Computed values

Task: estimate the DFT-r2SCAN result for the cubic ordered InSb0.875As0.125(311) surface (space group F-43m).
Answer: surface formation energy 0.52 J m⁻²

Task: estimate the DFT-r2SCAN result for tetragonal Mg30CdZnO32 (space group P4/mmm).
Answer: lattice thermal conductivity along the a axis at 300 K from the Boltzmann transport equation with r2SCAN 21.62 W/mK, BTE-calculated b-direction phonon thermal conductivity κph at 300 K in r2SCAN 21.62 W/mK, c-axis phonon thermal conductivity κph at T = 300 K (Boltzmann transport equation, r²SCAN meta-GGA) 20.53 W/mK, phonon mean free path at 50% cumulative lattice thermal conductivity at 300 K (BTE, r2SCAN) 306.5 nm, directionally averaged lattice thermal conductivity κl at 300 K for a monoisotopic composition (Peierls–Boltzmann equation, r2SCAN) 22.06 W/mK and proportion of heat-carrying phonon scattering due to four-phonon interactions in an r2SCAN BTE calculation at 300 K 3.7 %

Q: What does DFT-r2SCAN give for the orthorhombic ordered Sn0.75Si0.25O2(010) surface (space group Immm)?
A: The surface formation energy is 1.30 J m⁻².

Task: estimate the DFT-r2SCAN result for orthorhombic La3AgO (space group Cmcm) (remark: without scattering by electrons; metallic, and in good metals electrons carry most of the heat; the lattice part leaves out scattering by electrons, so may be too high).
Answer: lattice thermal conductivity along the a axis at 300 K from the Boltzmann transport equation with r2SCAN 1.71 W/mK, BTE-calculated b-direction phonon thermal conductivity κph at 300 K in r2SCAN 1.10 W/mK, c-axis phonon thermal conductivity κph at T = 300 K (Boltzmann transport equation, r²SCAN meta-GGA) 1.57 W/mK, directionally averaged lattice thermal conductivity κl at 300 K for a monoisotopic composition (Peierls–Boltzmann equation, r2SCAN) 1.46 W/mK and LTC in the direction of easiest heat flow at 300 K from the phonon Boltzmann equation at the r2SCAN level 1.71 W/mK

Q: What does DFT-r2SCAN give for monoclinic KAgHfTe3 (space group P2_1/m)?
A: The formation energy from the elements is -0.92 eV atom⁻¹.

Q: What does derived from AMSET without the carriers' screening of phonons (r²SCAN's bands fitted to HSE06's, with spin-orbit coupling), and from the phonons' Boltzmann equation (r²SCAN) give for monoclinic CaMgGe2O6 (space group C2/c)?
A: The ZT_max (p-type, T = 900 K, κph scaled from 300 K) is 0.0463.

Task: estimate the DFT-HSE06 result for monoclinic MgBe2Te3 (space group Cc).
Answer: theoretical direct gap Eg^dir 3.13 eV

Q: What does Boltzmann equation in r²SCAN give for β-pentalithium aluminate?
A: The r2SCAN BTE coherent share of κ_lat at 300 K is 7.74 %, the lattice thermal conductivity anisotropy κ_max/κ_min at 300 K (r2SCAN) is 1.35, the lattice thermal conductivity along the least conductive direction at 300 K (r2SCAN) is 7.69 W/mK, the mode-averaged phonon linewidth normalized by frequency at 300 K with the r2SCAN meta-GGA is 2.3 % and the average κL at 300 K (BTE, r2SCAN) is 9.06 W/mK.

Q: What does DFT-r2SCAN give for the monoclinic Ca2Sn3O8(100) surface (space group C2/m)?
A: The surface formation energy is 0.85 J m⁻².

Q: What does linear response in r²SCAN give for SrCoAl4 (space group Pmma)?
A: The electron-phonon interaction constant λ is 0.29.

Task: estimate the DFT (LDA) result for monoclinic InGa2Te3 (space group C2/m).
Answer: formation energy from the elements -0.28 eV atom⁻¹

Q: What does DFT-r2SCAN give for monoclinic Ca2Ge3O8 (space group C2/m)?
A: The mean atomic volume is 11.7 A^3/atom.